Within HSE06, a strontium–tungsten defect pair (Sr_{Hf}–W_{Hf}) in HfZrO₄ [Pc, No. 7] (polar orthorhombic phase, Hf and Zr in alternate (001) planes, charge -2, spin 1, about C1 symmetry, nucleus: W with 7 O at 2.00 to 2.20 Å, part of the defect and with the most spin) (remark: transition-metal guests' couplings missed their lab check; much of the isotropic part may be the PAW potential's error; the PAW potential made test molecules' isotropic parts too large; the orbital term is left out, and may be large; the isotropic part lacks core polarization; in a test radical the isotropic part was over 25% off the all-electron value) is found to have a ¹⁸³W isotropic hyperfine coupling constant of -182 MHz.